Calculations on a neutral Cu-on-Co antisite in CoNi3Cu4 [P-4m2] (32-atom cell, from the pure elements) with r2SCAN meta-GGA yield a formation energy of -0.25 eV.
With evGW@r2SCAN, we obtain for GaIn2N3 [Cc, No. 9] a median energy of the optical transitions of 5.841 eV.
With DFT-LDA, we obtain for the Ta3Ni2(110) surface [I4/mmm, No. 139] (6.7 Å thick) a work function of 4.80 eV.
Calculations on Ca2Pt4AuSn3 [P-4m2] with r2SCAN meta-GGA yield a lattice constant a of 4.146 Å and a lattice constant c of 12.35 Å.
Calculations on the CsAsH(010) surface [C2/m, No. 12] (5.6 Å thick) with DFT (PBEsol) yield an electron affinity of 0.95 eV.
Calculations on the K2LiScCl6(100) surface [I4/m, No. 87] (13.8 Å thick) with HISS (remark: doubtful: it includes the strain energy of another functional's geometry) yield a surface energy of 0.28 J/m².
Calculations on the Au4In2Sb(0001) surface [R-3m, No. 166] (13.2 Å thick) with r2SCAN meta-GGA yield a mean distance to the nearest neighbour of 2.793 Å, a distance between the film's outermost nuclei of 10.80 Å and a shortest distance between two atoms of 2.751 Å.
With DFT-LDA, we obtain for the AgTeI(110) surface [C2/m, No. 12] (11.7 Å thick) (remark: doubtful: it includes the strain energy of another functional's geometry) a surface energy of 0.43 J/m².
With SevenNet-0 (machine-learned potential), we obtain for the point defect Bi(Ca) (site 1 of 3) in breyite (CaSiO3) (1 in every 6 substituted) a substitution energy of 5.63 eV.
With DFT (PBEsol), we obtain for NaNbRhIn [F-43m] (remark: doubtful) an electron effective mass of 0.17 electron masses.
With DFT (PBEsol), we obtain for the point defect Co(Ni)^× in ScCo2NiC [P4/mmm, No. 123] (30-atom cell, chemical potentials of the pure elements) a formation energy of -0.12 eV.
Calculations on the point defect S(Se) (site 3 of 3) in La6GeSe5 [C2/m, No. 12] (1 in every 15 substituted) with r2SCAN meta-GGA yield a lattice constant a of 7.514 Å, a lattice constant b of 13.02 Å, a lattice constant c of 7.510 Å, a mean distance from the doped site to its 6 nearest neighbours of 3.022 Å and a change in volume per atom of -0.555 %.